First-principles data

Compound  Symmetry  Method  Result
tetragonal Au1 Ba1 Pd1 Sn2  No. 129  r2SCAN  Ba 5d contribution to N(E_F) in states per eV per Ba atom 0.56; Pd 4d contribution to N(E_F) in states per eV per Pd atom 0.24; Au 5d contribution to N(E_F) in states per eV per Au atom 0.12; Sn 5s contribution to N(E_F) in states per eV per Sn atom 0.052; Sn 5p contribution to N(E_F) in states per eV per Sn atom 0.59
monoclinic Se7 Sn4 U1  No. 8  r2SCAN+rVV10  worst-axis ρ_0λ 654 ×10⁻¹⁶ Ω m²; spin polarization of the current 87 %
monoclinic Ag1 Ba1 Sn1 Te3  No. 11  r2SCAN+rVV10  electronic density of states at the Fermi level N(E_F) 0.41 per eV per atom
orthorhombic Ge2 Ir1 La5 N1  No. 36  r2SCAN  La 5d contribution to N(E_F) in states per eV per La atom 0.63; La 4f contribution to N(E_F) in states per eV per La atom 0.080; Ir 5d contribution to N(E_F) in states per eV per Ir atom 0.25; Ge 4s contribution to N(E_F) in states per eV per Ge atom 0.014; Ge 4p contribution to N(E_F) in states per eV per Ge atom 0.29; N 2p contribution to N(E_F) in states per eV per N atom 0.069